Within PW6B95-D3(BJ)//ωB97X-D3(BJ), the protolytic ligand substitution of VCl₄(g) with CH₃CH(CH₃)OH(g) that produces V(CH₃CH(CH₃)O)Cl₃(g) and releases HCl(g) (remark: the same calculation in ωB97M-V missed its lab check on transition metals' reaction enthalpies) is found to have a heat of reaction ΔH at 298 K of -25.2 kJ/mol.
Within CCSD(T)//ωB97X-D3(BJ), the homogeneous gas reaction in which SiH₂(OCH₃)₂ and BH₃ swap ligands to yield SiH₃OCH₃ and BH₂OCH₃ (remark: not checked against measurements) is found to have a heat of reaction ΔH at 298 K of -39.4 kJ/mol.
the gas-phase ligand exchange TaH3F2 + AlH3 → TaH4F + AlH2F was studied in r2SCAN-D4//ωB97X-D3(BJ) (remark: not checked against measurements), where its heat of reaction ΔH at 298 K equals 51.5 kJ/mol.
Within ωB97M-V//ωB97X-D3(BJ), the gas-phase reaction WCl5 + SiH3OH → W(OSiH3)Cl4 + HCl (second reactant: a molecular model of a lone silanol, in its smallest model; surface modeled: silica) (remark: not checked against measurements; strong spin-orbit coupling is left out) is found to have a heat of reaction ΔH at 298 K of -47.7 kJ/mol, a reaction Gibbs energy Δ_rG at 100 °C and 1 bar of -42.1 kJ/mol, a reaction Gibbs energy Δ_rG at 200 °C and 1 bar of -40.4 kJ/mol, a reaction Gibbs energy Δ_rG at 300 °C and 1 bar of -38.7 kJ/mol and a reaction Gibbs energy Δ_rG at 400 °C and 1 bar of -37.1 kJ/mol.
the gas-phase reaction Al(CH₃)₂Cl + H₂O₂ → Al(CH₃)(OOH)Cl + CH₄ was studied in ωB97M-V//ωB97X-D3(BJ), where its heat of reaction ΔH at 298 K equals -149.5 kJ/mol, its reaction Gibbs energy Δ_rG at 100 °C and 1 bar equals -136.2 kJ/mol, its reaction Gibbs energy Δ_rG at 200 °C and 1 bar equals -132.9 kJ/mol, its reaction Gibbs energy Δ_rG at 300 °C and 1 bar equals -129.6 kJ/mol and its reaction Gibbs energy Δ_rG at 400 °C and 1 bar equals -126.2 kJ/mol.
Within r2SCAN-D4//ωB97X-D3(BJ) (ωB97X-V for some structures), the gas-phase reaction Mo(CH₃O)₂F₄ + CH₃OH → Mo(CH₃O)₃F₃ + HF (remark: the same calculation in ωB97M-V missed its lab check on transition metals' reaction enthalpies) is found to have a heat of reaction ΔH at 298 K of 6.3 kJ/mol.
Within ωB97M-V//ωB97X-D3(BJ), the gas-phase reaction SiBrI₃ + HI → SiI₄ + HBr is found to have a heat of reaction ΔH at 298 K of 10.8 kJ/mol, a reaction Gibbs energy Δ_rG at 100 °C and 1 bar of 15.9 kJ/mol, a reaction Gibbs energy Δ_rG at 200 °C and 1 bar of 17.5 kJ/mol, a reaction Gibbs energy Δ_rG at 300 °C and 1 bar of 19.1 kJ/mol and a reaction Gibbs energy Δ_rG at 400 °C and 1 bar of 20.7 kJ/mol.
the gas-phase protolysis Ni(dmap)2 + CH3OH → Ni(CH3O)(dmap) + Hdmap (Hdmap: 1-dimethylamino-2-propanol, dmap: 1-dimethylamino-2-propoxide) was studied in r2SCAN-D4//ωB97X-D3(BJ) (remark: the same calculation in ωB97M-V missed its lab check on transition metals' reaction enthalpies), where its heat of reaction ΔH at 298 K equals 92.2 kJ/mol.
Within PBE0-D3(BJ)//ωB97X-D3(BJ), the gas-phase reaction Ru(cymene)(tmm) + CH₃ → Ru(cyclo[C(CH(CH₃)₂)CHCHC(CH₂)CHCH])(tmm) + CH₄ (cymene: p-cymene, tmm: trimethylenemethane) (remark: the same calculation in ωB97M-V missed its lab check on transition metals' reaction enthalpies) is found to have a heat of reaction ΔH at 298 K of -60.0 kJ/mol.
the gas-phase ligand exchange RhF6 + Ga(CH3)3 → Rh(CH3)F5 + Ga(CH3)2F was studied in r2SCAN-D4//ωB97X-D3(BJ) (remark: not checked against measurements; a species has a lower, rearranged form; a species is a high-lying quartet, not what would really form), where its heat of reaction ΔH at 298 K equals -160.5 kJ/mol.
the gas-phase oxidative addition Ru(cymene) + Si2H6 → Ru(cymene)(SiH3)2 (cymene: p-cymene) was studied in PBE0-D3(BJ)//ωB97X-D3(BJ) (ωB97X-V for some structures) (remark: the same calculation in ωB97M-V missed its lab check on transition metals' reaction enthalpies; a species has a lower, rearranged form; a species is a high-lying triplet, not what would really form), where its heat of reaction ΔH at 298 K equals -177.6 kJ/mol.
Within r2SCAN-D4//ωB97X-D3(BJ), the gas-phase reaction Ru(C2H5)Cp(CO)2 + Si(OH)(OSiH3)3 → Ru(C2H5)(OH)(CO)2 + Si(OSiH3)3(cyclo[CHCHCHCHCH]) (second reactant: a molecular model of a lone silanol; surface modeled: silica) (remark: not checked against measurements) is found to have a heat of reaction ΔH at 298 K of 247.4 kJ/mol.